Calculated properties

compound & case & method & remark & electron-impact total ionization cross section (TICS) at 100 eV [Å²] & electron-impact total ionization cross section (TICS) at 200 eV [Å²] & electron-impact total ionization cross section (TICS) at 500 eV [Å²] & electron-impact total ionization cross section (TICS) at 1000 eV [Å²] \\
\hline
gaseous TaCl5 & name: tantalum pentachloride & binary-encounter-Bethe (BEB) theory on G0W0 levels//ωB97X-D3(BJ) & not checked against measurements & 20.1 & 15.5 & 8.92 & 5.35 \\
gaseous BF3(PMe3) & name: trifluoro(trimethylphosphine)boron & binary-encounter-Bethe (BEB) theory on G0W0 levels//ωB97X-D3(BJ) & not checked against measurements & 16.9 & 14.2 & 8.73 & 5.39 \\